ZnCuMnP$_{2}$ (#12) was studied in r2SCAN+rVV10, where its net magnetic moment equals 0.00 μB per atom.
Within r2SCAN, FeO2 (I-42d) is found to have a net magnetic moment of 0.00 μB per atom.
Y3AlN4 (Pmn21) was studied in r2SCAN, where its net magnetic moment equals 0.00 μB per atom.
Within r2SCAN, Al$_{2}$KSbO$_{6}$ (#1) is found to have a net magnetic moment of 0.00 μB per atom.
Within r2SCAN, Au$_{2}$PdFe (#123) is found to have a net magnetic moment of 0.00 μB per atom.
CoFe$_{6}$Ge (#166) was studied in r2SCAN, where its net magnetic moment equals 2.21 μB per atom.
Within r2SCAN, Mo$_{7}$C$_{2}$ (#31) is found to have a net magnetic moment of 0.00 μB per atom.
Ni$_{3}$WP$_{4}$ (#14) was studied in r2SCAN+rVV10, where its net magnetic moment equals 0.00 μB per atom.